DFT results

solid Cu2(C9H19N2O)2 (C9H19N2O has SMILES CCOC(=NC(C)C)[N-]C(C)C), molecular crystal, space group P21/c, 2 formula units per primitive cell
functional: rev-vdW-DF2
remark: this method missed its lab check on differences between like compounds; melting and decomposition are ignored; this method overstates metal-organics' vapor pressures, on average over tenfold; a very soft mode may overstate the entropy and pressure; this functional's sublimation energies depend on the pseudopotentials
decadic logarithm of the saturation pressure p$_{sat}$ in Pa at 100 °C: -0.1
decadic logarithm of the saturation pressure p$_{sat}$ in Pa at 150 °C: 2.3

solid C7H16BN (SMILES [BH3-][N+]12CCC(CC1)CC2), molecular crystal, space group P213, 4 formula units per primitive cell
functional: rev-vdW-DF2
remark: this method missed its lab check on differences between like compounds; melting and decomposition are ignored; this functional's sublimation energies depend on the pseudopotentials
decadic logarithm of the saturation pressure p$_{sat}$ in Pa at 25 °C: -1.6
decadic logarithm of the saturation pressure p$_{sat}$ in Pa at 75 °C: 0.7
decadic logarithm of the saturation pressure p$_{sat}$ in Pa at 125 °C: 2.4
decadic logarithm of the saturation pressure p$_{sat}$ in Pa at 175 °C: 3.7
subl. temp. (VP = 1 mmHg): 388 K